Calculated properties

According to MACE-MPA-0 (machine-learned potential), a neutral Ag-on-Cu antisite in AgCuAsO4 (space group I-4) (28-atom cell, from the pure elements) has a defect formation energy of 0.9 eV. At the PBEsol level, a neutral missing indium atom (V<sub>In</sub>) (site 2 of 2) in La<sub>9</sub>In<sub>3</sub>C<sub>2</sub> (space group P-3m1) (28-atom cell, from the pure elements) shows a defect formation energy of 2.6 eV. At the r2SCAN level, a neutral missing cobalt atom (V<sub>Co</sub>) (6-fold site) in Hf<sub>4</sub>Co<sub>7</sub>Ge<sub>3</sub>Si<sub>3</sub> (space group R3m) (34-atom cell, from the pure elements) shows a defect formation energy of 2.6 eV. At the r2SCAN+rVV10 level, a neutral missing cobalt atom (V<sub>Co</sub>) in Mn<sub>3</sub>Co<sub>8</sub>Si<sub>5</sub> (space group Pm-3m) (32-atom cell, from the pure elements) (remark: doubtful: it includes the strain energy of another functional's geometry) shows a defect formation energy of 1.6 eV.